DFT results

P on O's site in cubic SrTiO3 in Pm-3m was studied in r2SCAN with HSE06 band edges (remark: this method missed its lab check on levels), where its 0–0 transition energy for hole capture starting from charge state -1 equals 2.31 eV, its reorganization energy for hole capture by the q = -1 defect equals 0.78 eV, its avg. phonon energy (h⁺ capture at q = -1) equals 62 meV, its lower-bound Huang-Rhys factor for capture of a hole by the defect with charge -1 equals 12.5, its classical nonradiative hole-trapping barrier (defect charge -1 before capture) equals 0.76 eV and its luminescence band width at room temperature for capture of a hole by the defect with charge -1 equals 0.57 eV. Within DD-RSH-CAM, La on the Al site in corundum (aluminum oxide) (remark: a charge may not be stable) is found to have a 0–0 transition energy for electron capture starting from charge state +1 of 8.02 eV, a lattice reorganization energy λ (e⁻ capture, initial q = +1) of 1.92 eV, an average phonon energy for electron capture in charge state +1 of 84 meV, a S (Huang–Rhys, lower bound) for e⁻ capture at q = +1 of 22.7, a classical NMP barrier (e⁻ capture, initial charge state +1) of 4.85 eV and an E_em (radiative e⁻ capture, initial charge +1) of 6.10 eV. P on the N site in boron nitride (BN) in F-43m was studied in DD-RSH-CAM, where its 0–0 transition energy for electron capture starting from charge state +1 equals 5.78 eV, its lattice reorganization energy λ (e⁻ capture, initial q = +1) equals 0.66 eV, its average phonon energy for electron capture in charge state +1 equals 140 meV, its S (Huang–Rhys, lower bound) for e⁻ capture at q = +1 equals 4.7, its classical NMP barrier (e⁻ capture, initial charge state +1) equals 9.86 eV and its E_em (radiative e⁻ capture, initial charge +1) equals 5.11 eV. Within r2SCAN with HSE06 band edges, Mn in an interstitial position in alpha-gallium nitride (remark: a lower state may be missing) is found to have a 0–0 transition energy for hole capture starting from charge state +1 of 2.41 eV, a reorganization energy for hole capture by the q = +1 defect of 1.19 eV, an avg. phonon energy (h⁺ capture at q = +1) of 40 meV, a lower-bound Huang-Rhys factor for capture of a hole by the defect with charge +1 of 30.0, a classical nonradiative hole-trapping barrier (defect charge +1 before capture) of 0.31 eV and a luminescence band width at room temperature for capture of a hole by the defect with charge +1 of 0.64 eV.